DFT results

When Au8Pb2Sb in C2/m is calculated with PET-MAD-S 1.6 (machine-learned potential), the G_VRH is 14.20 GPa, the VRH-averaged elastic modulus E is 40.47 GPa, the ν (Hill average) is 0.425, the v_L (polycrystal) is 2.703 km s⁻¹, the S-wave velocity of the polycrystalline material is 0.976 km s⁻¹ and the θ_D^el is 118.9 K.
We ran r2SCAN on Fe3Co4Ni3 in P3m1 and found that its total magnetic moment per atom is 1.78 μB per atom.
When Ta5Nb4 in Fmmm is calculated with r2SCAN+SOC, the DOS near E_F (about ±0.2 eV) is 1.277 states/eV per atom.
We ran HSE06 on Na2ZnSiSe4 in I-42m and found that its theoretical lowest direct band-gap energy E_dir is 2.504 eV and its median of the optical transition energies is 7.016 eV.